{"compound": "underdense amorphous InGaZnO₄ of density 5.24 g/cm³", "system": "In atom (bonded to 5 O; 3.37 Å from the defect) at an O vacancy (charge +2; the missing O was bonded to 3 In and 1 Zn; nearest metals In at 2.4 Å, In at 2.6 Å, Zn at 2.8 Å, In at 3.2 Å and Zn at 3.3 Å)", "method": "r2SCAN", "remark": "such values missed their lab check, which had only other elements; a learned potential made the glass; includes a lasting rearrangement of the glass", "indium-115 quadrupolar coupling C_Q [MHz]": 108, "η (EFG)": 0.69}
{"compound": "amorphous In-Zn oxide (In:Zn = 1:1)", "system": "In atom (neighbours O at 2.13, 2.16, 2.27 and 2.28 Å; H at 1.79 Å; nearest metal Zn at 3.11 Å; 1.79 Å from the defect) at an O vacancy holding one H (charge +1; as H on metal; the missing O was bonded to 2 In and 1 Zn; nearest metals In at 2.0 Å, Zn at 2.1 Å, In at 2.2 Å, In at 3.1 Å and Zn at 3.7 Å)", "method": "HSE06 on r²SCAN geometries", "remark": "such values missed their lab check, which had only other elements; a learned potential made the glass", "indium-115 quadrupolar coupling C_Q [MHz]": -198, "η (EFG)": 0.78}
{"compound": "a-In–Ga–Zn–O with cation ratio In:Ga:Zn = 5:1:3", "system": "In atom (bonded to 6 O; 2.61 Å from the defect) at interstitial H (charge +1; as a hydroxyl; nearest metals In at 2.6 Å, Zn at 2.6 Å, In at 2.6 Å, In at 2.6 Å and In at 2.7 Å)", "method": "r2SCAN", "remark": "such values missed their lab check, which had only other elements; a learned potential made the glass", "indium-115 quadrupolar coupling C_Q [MHz]": -198, "η (EFG)": 0.76}
{"compound": "amorphous In-Ga-Zn oxide (In:Ga:Zn = 1:1:2)", "system": "In atom (bonded to 5 O; 3.41 Å from the defect) at interstitial H (charge +1; as a hydroxyl; nearest metals Zn at 2.5 Å, Zn at 2.6 Å, Zn at 2.6 Å, Zn at 2.9 Å and Zn at 3.0 Å)", "method": "HSE06 on r²SCAN geometries", "remark": "such values missed their lab check, which had only other elements; a learned potential made the glass; includes a lasting rearrangement of the glass", "indium-115 quadrupolar coupling C_Q [MHz]": -277}
{"compound": "a-In–Ga–Zn–O with cation ratio In:Ga:Zn = 2:2:1", "system": "In atom (bonded to 6 O and 1 H; to 6 O without the defect; 2.08 Å from the defect) at interstitial H (charge -1; as H on metal; nearest metals Zn at 1.9 Å, In at 1.9 Å, In at 2.1 Å, In at 3.2 Å and In at 3.3 Å)", "method": "LAK on r²SCAN geometries", "remark": "such values missed their lab check, which had only other elements; a learned potential made the glass; usually not the lowest form at this charge; the sign means little, as η is near 1", "indium-115 quadrupolar coupling C_Q [MHz]": -126}
{"compound": "a-In–Ga–Zn–O with cation ratio In:Ga:Zn = 2:1:2", "system": "In atom (bonded to 6 O; 3.83 Å from the defect) at an O vacancy holding two H (charge +2; as one H on metal and a hydroxyl; the missing O was bonded to 2 In, 1 Ga and 1 Zn; nearest metals Zn at 1.9 Å, In at 2.2 Å, Ga at 2.4 Å, In at 2.6 Å and Zn at 3.2 Å)", "method": "r2SCAN", "remark": "such values missed their lab check, which had only other elements; a learned potential made the glass", "indium-115 quadrupolar coupling C_Q [MHz]": 201, "η (EFG)": 0.69}
{"compound": "a-In–Ga–Zn–O with cation ratio In:Ga:Zn = 2:1:1", "system": "In atom (bonded to 6 O; 3.91 Å from the defect) at an O vacancy (charge 0; the missing O was bonded to 1 In, 1 Ga and 1 Zn; nearest metals Ga at 1.5 Å, In at 1.9 Å, Zn at 2.5 Å, Ga at 3.4 Å and Zn at 3.5 Å)", "method": "HSE06 on r²SCAN geometries", "remark": "such values missed their lab check, which had only other elements; a learned potential made the glass", "indium-115 quadrupolar coupling C_Q [MHz]": 241}
{"compound": "non-crystalline In-Ga oxide of metal composition In:Ga = 3:1", "system": "In atom (bonded to 5 O at 2.07 to 2.32 Å) (the higher in coupling of 2 such), quenched sample no. 4, free of defects", "method": "LAK on r²SCAN geometries", "remark": "such values missed their lab check, which had only other elements; a learned potential made the glass", "indium-115 quadrupolar coupling C_Q [MHz]": 387}